Calculated properties

We ran r2SCAN with semicore states on an O atom (bonded to 4 In at 2.15 to 2.35 Å) in amorphous InGaZnO4 (cooled at 3 K/ps) (defect-free, quenched sample 5) (remark: such values missed their lab check; a learned potential made the glass) and found that its ¹⁷O quadrupole coupling constant (C_Q) is 2.98 MHz.